Crystal & Symmetry & System & Functional & Remark & Result & measured \\
\hline
monoclinic Ti$_8$AlS$_9$ & Cc & intermediate pair & r2SCAN+D3(BJ) & - & density of electronic states g(E) within roughly 0.4 eV on either side of the Fermi level 0.356 states/eV per atom & - \\
FInO3Se & P-1 & (001) surface plane, slab thickness = 13.0 Å & PBEsol & - & avg. NN distance r$_{NN}$ 1.860 Å; film thickness measured between the outermost atomic centers 12.10 Å; minimum interatomic distance 1.697 Å & - \\
Ti2NbCN2 & I4/mmm & (001) surface, 12.8 Å film & HSE06 & - & E$_{vac}$ − E$_F$ 2.90 eV & - \\
monoclinic HfPtCd & P2$_1$/m & - & mBEEF & - & density of electronic states g(E) within roughly 0.4 eV on either side of the Fermi level 0.459 states/eV per atom & - \\
tetragonal MgTiRh$_4$Zn$_2$ & P4/mmm & Al$_{\mathrm{Zn}}$ defect (site 1 of 2), 1 of 8 replaced & r2SCAN+SOC & - & energy of substitution -1.75 eV & - \\
trigonal InAl$_2$PSb$_2$ & P3m1 & (11$\bar{2}$0) facet, 4.3-Å-thick slab & MS-B86bl & - & electron affinity (EA) 3.49 eV & - \\
Pd5Zn2Al & I4/mmm & (100) surface, 8.0 Å film & HSE06 & doubtful: it includes the strain energy of another functional's geometry & surface energy per unit area 1.39 J m-2 & - \\
MgZnSiGeO6 & Cm & - & rigid-ion Morse (force field) & - & average volume per atom 9.0 Å³/atom & - \\
hexagonal Zr$_5$Sb$_3$Se & P6$_3$/mcm & neutral Se$_{\mathrm{i}}$ defect, calculated in a cell of 36 atoms & r2SCAN & - & displacement d$_{max}$ of the most displaced host atom 0.509 Å & - \\
In4Ga3As2Sb5 & P1 & neutral As vacancy (next to 4 Ga and 2 In), 28-atom cell, from the pure elements & LDA & doubtful: it includes the strain energy of another functional's geometry & formation energy 0.67 eV & - \\
trigonal La$_2$Pd$_6$Sn & P$\bar{3}$ & - & HSE06 & doubtful: the average over energy may be far from the value at the Fermi level itself, and can even change the other way & density of electronic states g(E) within roughly 0.4 eV on either side of the Fermi level 0.457 states/eV per atom & - \\
trigonal Sr$_3$Mg$_2$Cu$_2$As$_4$ & P$\bar{3}$m1 & Ca$_{\mathrm{Mg}}$ defect, 1 of 8 replaced & HSE06 & - & calculated widest DOS gap near the Fermi level E$_F$ 1.079 eV; calculated energy separation between the highest filled and lowest empty states 1.079 eV & - \\
KTlO & C2/m & (010) surface, 5.4 Å film & PBEsol & - & surface energy per unit area 0.39 J m-2 & - \\
monoclinic H$_4$MnO$_2$Br$_2$ & C2/m & Te$_{\mathrm{Br}}$ defect, 1 of 8 replaced & r2SCAN & not the ground state & a 7.823 Å; lattice parameter b 9.087 Å; unit cell dimension c 3.865 Å; doped-site bond distance d$_{avg}$, averaged over the 2 nearest neighbours 2.464 Å; lattice volume change on a per-atom basis 1.033 % & - \\
rhombohedral Pb$_3$SnS$_4$ & R$\bar{3}$m & - & HSE06 & - & calculated minimum direct band gap 0.531 eV & - \\
orthorhombic LaRhSn$_2$ & Cmcm & (001) facet, 4.6-Å-thick slab & PBEsol & - & density of electronic states g(E) within roughly 0.2 eV on either side of the Fermi level 0.874 states/eV per atom & - \\
rhombohedral Hf$_2$ZrNbN$_4$ & R$\bar{3}$m & (11$\bar{2}$0) facet, 6.3-Å-thick slab & HSE06 & - & density of electronic states g(E) within roughly 0.2 eV on either side of the Fermi level 0.362 states/eV per atom & - \\
tetragonal CeCoGe$_3$ & I4mm & (100) facet, 8.5-Å-thick slab & optPBE-vdW & - & total magnetic moment per atom 0.03 μB per atom & - \\
monoclinic V$_2$Pd$_5$ & C2/c & (001) facet, 10.4-Å-thick slab & PBEsol & - & density of electronic states g(E) within roughly 0.2 eV on either side of the Fermi level 1.046 states/eV per atom; spin polarization around the Fermi energy 13.86 %; highest spin moment of any atom 1.253 μB & - \\
Ta2NbVN4 & Pmm2 & neutral Nb-on-V antisite, 32-atom cell, from the pure elements & LDA & doubtful: it includes the strain energy of another functional's geometry & formation energy -0.45 eV & - \\
celestine (strontium sulphate) & - & (001) facet, 10.3-Å-thick slab & r2SCAN & - & surface energy per unit area 0.48 J m-2 & - \\
monoclinic ruthenium tetraphosphide & - & (010) facet, 9.3-Å-thick slab & r2SCAN & - & calculated minimum direct band gap 0.582 eV & bulk RuP4 (r, CdP4 type, P21/c): band gap = 0.38 eV (powder, 300 to 500 K, thermal gap, twice the resistivity activation energy, resistivity vs temperature) \\
LiMgH3 & R-3 & - & WC & - & calculated minimum direct band gap 3.984 eV & - \\
rhombohedral Hg$_2$Zn$_3$SeTe$_4$ & R3m & - & Stillinger-Weber (force field) & - & average volume per atom 29.3 Å³/atom & - \\
rhombohedral BaAu$_6$Ge & R$\bar{3}$m & - & WC & - & density of electronic states g(E) within roughly 0.2 eV on either side of the Fermi level 0.328 states/eV per atom & - \\
monoclinic Cu$_2$AlTeSe$_2$ & Cm & Cl$_{\mathrm{Te}}$ defect, 1 of 6 replaced & MACE-MPA-0 (machine-learned potential) & - & energy of substitution -1.18 eV & - \\
hexagonal Tl$_3$PO$_4$ (thallium(I) orthophosphate) & P6$_3$ & Si$_{\mathrm{P}}$ defect, 1 of 4 replaced & mBEEF & doubtful: it includes the strain energy of another functional's geometry & energy of substitution 1.44 eV & - \\
vanadium aluminium carbide MAX phase & P6$_3$/mmc & Ge$_{\mathrm{C}}$ defect, 1 of 8 replaced & PBEsol & - & energy of substitution 4.91 eV & - \\
B2 iron monosilicide & - & Sn$_{\mathrm{Si}}$ defect, 1 of 16 replaced & r2SCAN+rVV10 & - & energy of substitution 3.26 eV & - \\
NiCu2Al & I-4m2 & (100) surface, 5.4 Å film & MACE-MPA-0 (machine-learned potential) & - & surface energy per unit area 1.65 J m-2 & - \\
tetragonal EuFe$_4$Al$_8$ & I4/mmm & neutral V$_{\mathrm{Al}}$ defect (10-fold site), relative to the pure elements, supercell of 26 atoms & HSE06 & doubtful: it includes the strain energy of another functional's geometry & formation energy 2.05 eV & - \\
orthorhombic FeCoNi & Pnma & (001) facet, 14.9-Å-thick slab & optPBE-vdW & - & total magnetic moment per atom 1.61 μB per atom & - \\